{"compound": "cubic Mo", "space_group": "Im3̄m", "system": "Cu_Mo", "method": "LAK + defect scattering theory", "Δρ0/c in the dilute limit [μΩ cm per at.%]": 5.78}
{"compound": "amorphous In-Ga-Zn oxide (In:Ga:Zn = 5:1:3)", "system": "O atom (bonded to 1 In, 1 Ga and 1 Zn; to 2 In, 1 Ga and 1 Zn without the defect; 3.17 Å from the defect) at interstitial H (charge -1; as a hydroxyl; nearest metals Ga at 2.4 Å, Ga at 2.6 Å, Zn at 2.6 Å, In at 2.7 Å and In at 2.8 Å)", "method": "HSE06 on r²SCAN geometries", "remark": "such values missed their lab check; a learned potential made the glass; it may ionize in a larger cell; metals trap two of the electrons, and in HSE06 such forms are almost never as stable as charge +1; includes a lasting rearrangement of the glass", "C_Q(¹⁷O) [MHz]": 5.73}
{"compound": "gaseous MoO(NH2)2", "system": "name: diamidooxomolybdenum", "method": "ωB97M-V without VV10//ωB97X-D3(BJ)", "remark": "a ground state's spin is unsure", "electric dipole moment [D]": 3.24}
{"compound": "Li_Zn at the 180° (112̄0) domain wall in wurtzite ZnO", "system": "armchair inversion domain boundary, defect charge state -1, one defect per 116 Å² of wall area, wall kept planar as it moves", "method": "r²SCAN on r²SCAN+rVV10 geometries", "remark": "not checked against measurements", "domain-wall propagation barrier in the absence of the defect, at equal wall area [eV]": 0.966}
{"compound": "hydroxylated α-cristobalite SiO₂(101) with 4.9 single silanols per nm²", "system": "reaction O-Si(nPr)Cl2* + H2O → O-SiCl2(OH)* + C3H8 (co-reactant's ligand exchange; following O-H* + Si(nPr)Cl3 → O-Si(nPr)Cl2* + HCl; the grafted Si is bonded to one O of the surface), periodic surface cell, 1.63 nm²", "method": "RPBE//r²SCAN+rVV10", "remark": "r2SCAN+rVV10 missed its lab check on barriers; a higher saddle may lie on the way", "surface reaction barrier from the adsorbed reactant, E_act [eV]": 2.52, "ΔETS with reactants at infinite separation as reference [eV]": 2.08, "reverse activation barrier measured from the adsorbed final state [eV]": 3.19}
{"compound": "amorphous InGaZnO₄ surface bearing 6.9 OH per square nanometre", "system": "etch step *Ga + *OH + HF(g) → *Ga-F + H2O(g) (HF turning OH into H2O, with its F going to Ga), 1.16 nm^2 surface supercell", "method": "transition-state theory on RPBE//r²SCAN+rVV10", "remark": "not checked against measurements; one patch of a glass that a learned potential made; the barrier may be largely the molecule's release from another site; the products lie above the transition state; the surface is metastable, as it has a lower form", "log10 of the pseudo-first-order rate constant in s⁻¹ per free site, from the gas at 1 Torr and 600 °C": 0.3, "log10 k (k in s⁻¹) at 25 °C, starting from the adsorbed state": 0.9, "log10 k (k in s⁻¹) at 250 °C, starting from the adsorbed state": 5.6, "log10 k (k in s⁻¹) at 600 °C, starting from the adsorbed state": 8.2}
{"compound": "H in an interstitial site of the (112) symmetric tilt grain boundary about [11̄0] in θ-CuAl₂", "system": "most favorable interstitial site, 1 solute per 0.83 nm² of boundary", "method": "r2SCAN meta-GGA", "remark": "not checked against measurements", "ΔE for moving the solute from an interstitial site in bulk CuAl₂ to the segregation site (negative = downhill) [eV]": -0.12}
{"compound": "amorphous indium gallium oxide with an atomic In:Ga ratio of 1:1", "system": "O atom (bonded to 2 In and 1 Ga; 3.95 Å from the defect) at an O vacancy holding one H (charge +1; as H on metal; the missing O was bonded to 4 In; nearest metals In at 2.2 Å, In at 2.3 Å, In at 2.4 Å, In at 2.5 Å and In at 3.7 Å)", "method": "r2SCAN meta-GGA", "remark": "such values missed their lab check; a learned potential made the glass", "C_Q(¹⁷O) [MHz]": 5.52, "ηQ": 0.46}